Crystal & System & Method & Remark & Result \\
\hline
3-atom Ni cluster on Ru(0001), with a full layer of H in fcc hollows & lowest-energy configuration found, surface reaction allowed & r2SCAN+rVV10 & it reacts with the surface, and a lower structure may well be missing & shortest Ni-Ni bond length in the cluster 2.41 Å; shortest distance to a surface H atom 1.70 Å; Σq_Bader over the cluster atoms 0.76 e; Hirshfeld net spin population N↑ − N↓ of the cluster 0.6 Bohr magnetons; cluster–support adhesion energy, E$_{adh}$ (gas-phase cluster fixed in the adsorbed geometry as reference, positive for binding) 8.26 eV \\
a 5-atom Ni cluster on monolayer h-BN & lowest heaped or upright form & r2SCAN+rVV10 & - & shortest Ni-Ni bond length in the cluster 2.24 Å; shortest distance to a surface N atom 2.03 Å; Σq_Bader over the cluster atoms 0.28 e; Hirshfeld net spin population N↑ − N↓ of the cluster 4.2 Bohr magnetons; cluster–support adhesion energy, E$_{adh}$ (gas-phase cluster fixed in the adsorbed geometry as reference, positive for binding) 2.10 eV \\